B3LYP-D4/C-PCM with no outer waters run on [AuCl(H2O)3]²⁺(aq), square planar, singlet finished: bond length from Au to Cl = 2.270 Å, shortest bond length from Au to water = 2.015 Å, longest bond length from Au to water = 2.074 Å
rev-vdW-DF2 run on reaction Rh(Me-amd)* → Rh* + Me-amd* on Rh(111), Me-amd: N,N'-dimethylacetamidinate (remark: this method puts whole depositions too far uphill) finished: reaction energy (each species adsorbed separately) = 0.04 eV
transition-state theory on ωB97M-V//r²SCAN+rVV10 run on a-HfO2 (6.7 OH/nm²), reaction O-[C6H11]* + HfCl4 → O-HfCl3* + [C6H11]Cl at a full inhibitor layer of 3-hexyne (bound by hexyne + H* → C6H11*; 2.5 per nm²), less one molecule per cell,, 1.19 nm² cell, gas at 10 Pa (remark: not checked against measurements; one patch of a glass that a learned potential made; with estimated vibrations) finished: log10 of the rate constant of the reaction from the adsorbed state in s⁻¹ (250 °C) = -7.3
LAK on r²SCAN geometries run on amorphous In-Zn oxide (In:Zn = 1:5), Zn atom (bonded to 4 O; 3.83 Å from the defect) at interstitial H (charge -1; as H on metal; nearest metals Zn at 1.6 Å, Zn at 1.7 Å, Zn at 2.7 Å, Zn at 2.7 Å and Zn at 2.8 Å) (remark: such values missed their lab check; a learned potential made the glass; usually not the lowest form at this charge) finished: quadrupole coupling C_Q of ⁶⁷Zn = 19.7 MHz
transition-state theory with Eckart tunneling on r²SCAN-D4//ωB97X-D3(BJ) run on homogeneous gas reaction in which WF6 and SiH2I2 swap ligands to yield WF5I and SiH2FI (remark: not checked against measurements) finished: log10 of the rate constant in cm³ molecule⁻¹ s⁻¹ (100 °C, high-pressure limit) = -32.2, log10 of the rate constant in cm³ molecule⁻¹ s⁻¹ (200 °C, high-pressure limit) = -28.6, log10 of the rate constant in cm³ molecule⁻¹ s⁻¹ (300 °C, high-pressure limit) = -26.2, log10 of the rate constant in cm³ molecule⁻¹ s⁻¹ (400 °C, high-pressure limit) = -24.5
ωB97M-V//ωB97X-D3(BJ) run on the gas-phase dissociation W(NtBu)2(NMe2)2⁻ → W(NtBu)(NMe2)2⁻ + NtBu (remark: not checked against measurements) finished: dissociation energy at 0 K = 5.18 eV
r²SCAN + dilute-defect thermodynamics run on calcium disilicide (CaSi2) in R-3m, point defect Ca_i, in an open site, not as a dumbbell, lowest such form found (remark: not checked against measurements) finished: effective (Arrhenius) formation energy at 300 °C (stoichiometric crystal) = 3.96 eV, effective (Arrhenius) formation energy at 300 °C (0.2 at.% excess Ca) = 1.99 eV, effective (Arrhenius) formation energy at 300 °C (0.2 at.% excess Si) = 4.95 eV
B2GP-PLYP-D3(BJ)//ωB97X-D3(BJ) run on gaseous MoCp(NO), name: (cyclopentadienyl)(nitrosyl)molybdenum (remark: not checked against measurements; a ground state's spin is unsure; spin-contaminated) finished: vertical electron affinity = 1.12 eV, adiabatic electron affinity = 1.45 eV
HSE06 run on wurtzite AlN in P63mc, interstitial Mn, charge +1 finished: on-site force constant of Mn (softest direction) = 19.4 eV/Å², on-site force constant of Mn (intermediate direction) = 32.3 eV/Å², on-site force constant of Mn (stiffest direction) = 32.3 eV/Å²
HSE06 run on ZnInGaO4 in R3m, Fe on Ga's site (remark: this method missed its lab check on levels) finished: emission width at 300 K (electron capture at charge +1) = 0.71 eV
HSE06 on r²SCAN geometries run on In-Ga-O in the amorphous phase (In:Ga at. ratio 1:1), O atom (bonded to 3 Ga; to 2 In and 2 Ga without the defect; 1.57 Å from the defect) at an O vacancy (charge +2; the missing O was bonded to 1 In and 2 Ga; nearest metals In at 2.1 Å, Ga at 2.2 Å, Ga at 2.3 Å, Ga at 2.7 Å and Ga at 3.2 Å) (remark: such values missed their lab check; a learned potential made the glass; includes a lasting rearrangement of the glass; the sign means little, as η is near 1) finished: quadrupole coupling C_Q of ¹⁷O = -4.22 MHz
DD-PBE0 on HSE06 geometries run on diamond cubic Si in Fd-3m, vacancy of Si next to interstitial O, charge +1, spin 1/2, about C2v symmetry, nucleus: Si with 4 Si at 2.36 to 2.37 Å, 5.76 Å from the atom with the most spin, mean of 2 alike finished: net spin on the atom (in its Voronoi cell) = 0.004 electrons
PBEsol + Landauer transport run on (011) twin boundary in MnP-type NiSi with interstitial oxygen, 3.01 solute atoms per nm² (remark: the same calculation in r2SCAN missed its lab check on pure metals' clean boundaries; may not be converged) finished: specific resistance added to the clean boundary's = -0.070 fΩ m², specific resistance = 1.71 fΩ m², mean electron reflection probability = 49.4 %, Landauer conductance per area = 0.2888 ×10¹⁵ S/m²
RPBE ΔSCF on r²SCAN+rVV10 geometries run on clean (111) surface of iridium, Xe atom (bonded to Ir of the surface) of reacted XeF2 (split into Xe (on Ir) and 2 × F (on Ir)), coverage 0.98 per nm² (remark: not checked against measurements; other products may be lower) finished: core-level Xe 3d5/2 binding-energy shift (relative to Xe bonded to 2 F in gaseous XeF2, after adding the adsorbate-free surface's work function) = -4.95 eV
RPBE//rev-vdW-DF2 run on cyclo[CH2CHCHCH2CHCHCHCH] adsorbed on Cu(111) (remark: the same calculation in rev-vdW-DF2 missed its lab check) finished: adsorption energy (negative if bound) = 1.03 eV, formation energy (against CH4(g) and H2(g)) = 11.52 eV
r2SCAN run on an extra La atom in amorphous Ru50Ta50, relaxed from the largest voids, mean over sites (remark: not checked against measurements; a learned potential made the glass; other atoms move most in some hops) finished: solution energy at the easiest hop's saddle (against bulk La) = 3.70 eV